Computed values

[rigid-ion Morse (force field)] GeSi2O6 [C2, monoclinic], -3% biaxial strain parallel to (001): volume per atom = 13.0 A^3/atom
[DFT-HSE06] SrSnO3 [Imma, orthorhombic]: computed bandgap energy = 3.07 eV [experiment: SrSnO3 (orthorhombic perovskite, Pnma): band gap = 4.27 eV (indirect)]
[DFT-PBEsol] β-Ti: density of states N(E) averaged over approximately EF ± 0.2 eV = 2.289 states/eV per atom, avg. Fermi velocity vF = 2.977 10⁵ m/s
[DFT-PBE] Pb2ScTaO6 [Fm-3m, cubic], keeping the Pb2TlTaO6 lattice: mean nearest-neighbor separation = 2.237 Å, average nearest-neighbor distance at the 6-coordinate Sc site = 2.169 Å
[PET-MAD-S 1.6+D3(BJ) (machine-learned potential)] GaTe, nanosheet (remark: without LO-TO splitting): highest phonon wavenumber at q = 0 (without LO–TO splitting) = 293 cm-1
[DFT (LDA)] HfSi [Fm-3m, cubic] (remark: without LO-TO splitting): highest phonon wavenumber at q = 0 (without LO–TO splitting) = 361 cm-1
[DFT-PBE] BaSrTiPbO6 [Pmm2] (remark: doubtful): directional harmonic mean hole mass ⟨1/mh*⟩⁻¹ = 1.352 mₑ
[DFT (LDA)] InAlO3 [R3c], +2% biaxial strain in the (0001) plane: volume per atom = 10.2 A^3/atom